DFT results

Task: estimate the r²SCAN result for mullite-type Bi<sub>2</sub>Ga<sub>4</sub>O<sub>9</sub>.
Answer: shear modulus 57 GPa and Young's modulus 145 GPa

Q: What does r²SCAN give for Rb<sub>4</sub>HgS<sub>3</sub> [Cc, #9]?
A: The formation energy is -1.05 eV per atom.

Q: What does r2SCAN+DMFT at 600 K give for NaV4O8 [Cm]?
A: The magnetic ions' share of the states at the poorer edge of the gap by DMFT, taken as 0 if there is no gap or a wide band sets it is 57 %.

Q: What does r²SCAN give for ZrFe<sub>5</sub>Si<sub>3</sub> [P2<sub>1</sub>/m, #11]?
A: The largest atomic moment is 2.51 μB, the magnetisation is 0.41 T, the size of the spin polarisation at Fermi level is 17 % and the lead of parallel spins over the best other order is -25 meV per magnetic atom.

Task: estimate the r²SCAN result for a (101)-oriented L10 CrPt surface.
Answer: surface energy 2.07 J/m²

Q: What does r²SCAN give for Ti<sub>2</sub>Zn<sub>2</sub>In [P4/m, #83]?
A: The largest atomic moment is 0.56 μB, the magnetisation is 0.00 T, the size of the spin polarisation at Fermi level is 0.00 % and the lead of parallel spins over the best other order is -10 meV per magnetic atom.

Q: What does r2SCAN+DMFT at 600 K with a fixed double counting, paramagnetic give for Mn<sub>2</sub>Fe<sub>3</sub>Al<sub>4</sub> [C2/m, #12] (double counting: fixed, bands: r2scan, kelvin: 600)?
A: The paramagnet's gap by DMFT is 0.0 eV, the paramagnet's largest lasting local moment along one axis by DMFT is 1.27 μB and the largest instantaneous local moment along one axis by DMFT is 2.40 μB.

Q: What does HSE06 give for CaAg<sub>2</sub>Te<sub>2</sub> [P-3m1, #164]?
A: The computed least direct gap is 1.83 eV and the computed band gap with spin-orbit coupling is 1.56 eV.

Q: What does HSE06 give for beta-K2SO4-type Ba<sub>2</sub>SiO<sub>4</sub>?
A: The computed least direct gap is 6.42 eV and the computed band gap with spin-orbit coupling is 6.42 eV.

Q: What does r²SCAN give for Mn5Ni8Sn3 [R-3m]?
A: The bulk modulus is 150 GPa.

Q: What does HSE06 give for NaBaP<sub>3</sub>O<sub>9</sub> [P-1, #2]?
A: The computed least direct gap is 7.51 eV.

Q: What does r2SCAN+U give for CaFeAs<sub>2</sub>O<sub>7</sub> [P2<sub>1</sub>/c, #14]?
A: The density is 4.00 g/cm³ and the energy above competing phases is 19 meV/atom.